First-principles data

Within optB88-vdW//rev-vdW-DF2, decomposition of adsorbed CH2NH2 to adsorbed CH2 and adsorbed NH2 on the Rh(111) surface (remark: the same calculation in rev-vdW-DF2 missed its lab check) is found to have a barrier height from the adsorbed reactant to the transition state of 1.57 eV.

the reaction Ru(EtCp)(dmpd)* → Ru(CH3C(CH)CHC(CH2)CH3)(EtCp)* + H* on Ru(0001) precovered with 5.0 H per nm² (1.59 nm² cell, dmpd: 2,4-dimethylpentadienyl) was studied in r²SCAN+rVV10//rev-vdW-DF2 (remark: the same calculation in rev-vdW-DF2 missed its lab check on clean surfaces' barriers; the search may have missed a lower arrangement of the layer), where its barrier height from the adsorbed reactant to the transition state equals 0.35 eV and its change in apparent activation energy relative to the clean surface, both measured from the gas phase equals 0.14 eV.

the splitting of surface-bound Mo(NH3)(OH) into surface-bound Mo(NH2)(OH) and one hydrogen adatom on the (001) face of beta-Mo2N terminated by molybdenum and nitrogen was studied in rev-vdW-DF2 (remark: this method missed its lab check), where its barrier height from the adsorbed reactant to the transition state equals 0.58 eV.

Within rev-vdW-DF2, the elementary step RuI3* → RuI2* + I* on the Ru/Si-terminated (110) surface of RuSi in the CsCl structure type (remark: this method missed its lab check) is found to have a barrier height from the adsorbed reactant to the transition state of 0.20 eV.

the surface reaction SiF4_ads → SiF3_ads + F_ads on single-crystal Ir(211) was studied in r²SCAN+rVV10//rev-vdW-DF2 (remark: the same calculation in rev-vdW-DF2 missed its lab check), where its barrier height from the adsorbed reactant to the transition state equals 0.66 eV and its apparent activation energy relative to the gas-phase reactant equals 0.28 eV.

Within optB88-vdW//rev-vdW-DF2, the reaction Ta((CH3)3CN)* → Ta(CH3C(CH2)(CH3)N)* + H* on N-terminated ε-TaN(10-11) (remark: the same calculation in rev-vdW-DF2 missed its lab check) is found to have a barrier height from the adsorbed reactant to the transition state of 0.42 eV.

Within optB88-vdW//rev-vdW-DF2, the cyclo[CH(SiCl2)CHCHCHCH](a) → Cp(a) + SiCl2(a) step on a CoSi2(111) slab with Si termination (remark: the same calculation in rev-vdW-DF2 missed its lab check) is found to have a barrier height from the adsorbed reactant to the transition state of 0.51 eV.

Within r²SCAN+rVV10//rev-vdW-DF2, the reaction TiCl4* → TiCl3* + Cl* on N/Ti-terminated TiN(100) (remark: the same calculation in rev-vdW-DF2 missed its lab check) is found to have a barrier height from the adsorbed reactant to the transition state of 1.30 eV and an apparent activation energy relative to the gas-phase reactant of -3.08 eV.

Within RPBE//rev-vdW-DF2, the reaction CH3CCH* → CH3CC* + H* on Si-terminated Mo5Si3(110) is found to have a barrier height from the adsorbed reactant to the transition state of 1.58 eV and an apparent activation energy relative to the gas-phase reactant of -0.23 eV.

the reaction CHNH* → HCN* + H* on Co(0001) was studied in r²SCAN+rVV10//rev-vdW-DF2 (remark: the same calculation in rev-vdW-DF2 missed its lab check), where its barrier height from the adsorbed reactant to the transition state equals 1.29 eV.

the reaction Al(dmap)(CH3)* → Al(CH3)* + dmap* on Cu(111) (dmap: 1-dimethylamino-2-propoxide) was studied in rev-vdW-DF2 (remark: this method missed its lab check; the saddle has no imaginary mode on a rigid slab; DFT didn't follow the whole path), where its barrier height from the adsorbed reactant to the transition state equals 1.53 eV.

Within RPBE//rev-vdW-DF2, AlI* dissociation to Al* and I* on the Mo(321) surface is found to have a barrier height from the adsorbed reactant to the transition state of 0.07 eV and an apparent activation energy relative to the gas-phase reactant of -3.33 eV.

Within RPBE//rev-vdW-DF2, SiF4(a) → SiF3(a) + F(a) on the Si-terminated (112) face of the tetragonal polymorph of WSi2 (remark: DFT didn't follow the whole path) is found to have a barrier height from the adsorbed reactant to the transition state of 1.31 eV and an apparent activation energy relative to the gas-phase reactant of 1.39 eV.

the reaction CH3CCH* → CH3CC* + H* on Al/Rh-terminated RhAl(110) was studied in rev-vdW-DF2 (remark: this method missed its lab check), where its barrier height from the adsorbed reactant to the transition state equals 1.35 eV and its apparent activation energy relative to the gas-phase reactant equals -0.97 eV.

bond cleavage in MoF6* forming MoF5* + F* on Si-terminated tetragonal MoSi2(112) after preadsorption of 9.7 F atoms nm⁻² (slab cell with a surface area of 1.24 nm²) was studied in RPBE//rev-vdW-DF2 (remark: the surface itself rearranges; the layer rearranges into a higher form than its reference, and a lower one may exist; an adsorbed state may be short-lived; the barrier may be too high, as the path starts above the reactants' lowest state; may include a further rebuilding of the surface; the reactant is unbound in this method, so this means little; the top lies below the separated reactants or products), where its barrier height from the adsorbed reactant to the transition state equals 0.29 eV.

Within RPBE//rev-vdW-DF2, Rh(CH2CHCH2)(CO)2* → Rh(CO)2* + CH2CHCH2* over the Si-terminated (011) facet of RhSi (MnP-type structure, b < a < c) (remark: the top lies below the separated reactants or products) is found to have a barrier height from the adsorbed reactant to the transition state of -0.15 eV and an apparent activation energy relative to the gas-phase reactant of -1.18 eV.

the reaction Al(EtCp)(CH3)* → Al(CH3)* + (EtCp)* on Al/Co-terminated CoAl(110) was studied in RPBE//rev-vdW-DF2, where its barrier height from the adsorbed reactant to the transition state equals 0.37 eV.

splitting of chemisorbed AlBrCl3 into adsorbed AlBrCl2 and a chlorine adatom on Al-terminated Al3Ta(110) was studied in optB88-vdW//rev-vdW-DF2 (remark: the same calculation in rev-vdW-DF2 missed its lab check), where its barrier height from the adsorbed reactant to the transition state equals 0.03 eV.

Mo(CH3C(CH2)(CH3)N)* → Mo* + CH3C(CH2)(CH3)N* on the Si-terminated Mo3Si(110) surface was studied in r²SCAN+rVV10//rev-vdW-DF2 (remark: the same calculation in rev-vdW-DF2 missed its lab check; the saddle has no imaginary mode on a rigid slab; an earlier saddle may be higher), where its barrier height from the adsorbed reactant to the transition state equals 0.94 eV.

splitting of chemisorbed SiI2OCH3 into adsorbed SiIOCH3 and an iodine adatom on Si-terminated TaSi2(10-12) was studied in optB88-vdW//rev-vdW-DF2 (remark: the same calculation in rev-vdW-DF2 missed its lab check), where its barrier height from the adsorbed reactant to the transition state equals 0.23 eV.

splitting of chemisorbed CH2 into adsorbed CH and a hydrogen adatom on Si-terminated NbSi2(10-12) was studied in rev-vdW-DF2 (remark: this method missed its lab check), where its barrier height from the adsorbed reactant to the transition state equals 0.54 eV.

Within optB88-vdW//rev-vdW-DF2, C2H5* dissociation to CH3CH* + H* on the NiSi(111) surface exposing both Ni and Si (remark: the same calculation in rev-vdW-DF2 missed its lab check; the barrier may be too low, as DFT didn't follow the whole path) is found to have a barrier height from the adsorbed reactant to the transition state of 1.45 eV.

Within rev-vdW-DF2, the reaction Ti(N(CH3)2)2(C2H4)Cl* → Ti(N(CH3)2)2Cl* + C2H4* on Al-terminated Al3Ti(110) (remark: this method missed its lab check; DFT didn't follow the whole path) is found to have a barrier height from the adsorbed reactant to the transition state of 0.61 eV.

the surface reaction CNH2_ads → CNH_ads + H_ads on single-crystal Ni(111) was studied in optB88-vdW//rev-vdW-DF2 (remark: the same calculation in rev-vdW-DF2 missed its lab check), where its barrier height from the adsorbed reactant to the transition state equals 1.40 eV.